Simulation summary

Task: estimate the r2SCAN+rVV10 result for the reaction B-O + H2 → B-H + H-O of one molecule with one B-O bond in Si28B6P4O75 model of BPSG with three B and two P for every 14 Si (at one 1.36 Å bond picked for a low product, with the attacked B bonded to 3 O, and the leaving O to 1 B and 1 Si at an angle of 149° to the bond, in the product) (remark: the glass is a bond-switching model; other bonds change too).
Answer: leaving-group distance d(B–O_lg) at the attacked B 3.40 Å, interatomic distance from the attacked B center to the attacking H of the reacting molecule 1.19 Å, distance between the attacking H of the molecule and the transferred H 4.07 Å and separation between the departing oxygen and the hydrogen being transferred 0.98 Å

Q: What does r2SCAN+rVV10 give for the reaction B-O + HF → B-F + H-O of one molecule with one B-O bond in BSG (Si30B8O72, B:Si = 4:15) (at one 1.37 Å bond picked for a low transition state, with the attacked B bonded to 3 O, and the leaving O to 1 B and 1 Si at an angle of 125° to the bond, in the product) (remark: the glass is a bond-switching model; the attacked bond doesn't fully break)?
A: The leaving-group distance d(B–O_lg) at the attacked B is 1.70 Å, the B···F separation of the attacked centre and the guest molecule's F is 1.38 Å, the distance between the F of the molecule and the transferred H is 2.17 Å and the separation between the departing oxygen and the hydrogen being transferred is 0.97 Å.